Simulation summary

intermetallic Sc<sub>3</sub>PtMn<sub>2</sub> (No. 123) was studied in DFT-HSE06 (remark: without LO-TO splitting), where its top zone-centre optical mode equals 269 cm^-1. Within DFT-PBEsol, Ta2W3Co4 (P-3m1) (remark: without LO-TO splitting) is found to have a top zone-centre optical mode of 202 cm^-1. intermetallic Pd<sub>5</sub>Au (No. 123) was studied in DFT-PBEsol (remark: without LO-TO splitting), where its top zone-centre optical mode equals 221 cm^-1. intermetallic Ca<sub>3</sub>Ag<sub>2</sub>Ga (No. 123) was studied in HISS (remark: without LO-TO splitting), where its top zone-centre optical mode equals 165 cm^-1. Zr<sub>3</sub>TiSe<sub>8</sub> (zirconium titanium selenide) (No. 215) was studied in MACE-MPA-0 (machine-learned potential) (remark: without LO-TO splitting), where its top zone-centre optical mode equals 238 cm^-1. Pb2MgSi2O7 (P-421m) was studied in DFT-PBEsol (remark: without LO-TO splitting), where its top zone-centre optical mode equals 1027 cm^-1. SnHgSe<sub>2</sub> (tin mercury selenide) (No. 123) was studied in PET-OMAD-S (machine-learned potential) (remark: without LO-TO splitting), where its top zone-centre optical mode equals 142 cm^-1. Ag2Ge4O9 (Pca21) was studied in DFT-PBEsol (remark: without LO-TO splitting), where its top zone-centre optical mode equals 838 cm^-1. Within MACE-MPA-0 (machine-learned potential), CsNaPdSe<sub>2</sub> (cesium sodium palladium selenide) (No. 44) (remark: without LO-TO splitting) is found to have a top zone-centre optical mode of 212 cm^-1. Within MACE-MPA-0 (machine-learned potential), Ga4Si3GeO14 (R-3m) (remark: without LO-TO splitting) is found to have a top zone-centre optical mode of 1115 cm^-1. Within DFT-r2SCAN, AuBe5-type Ni<sub>5</sub>U (biaxially strained by +3% in the (111) plane) (remark: without LO-TO splitting) is found to have a top zone-centre optical mode of 391 cm^-1. Within DFT-PBEsol, ScTi3N4 (P63/mmc) (remark: without LO-TO splitting) is found to have a top zone-centre optical mode of 635 cm^-1.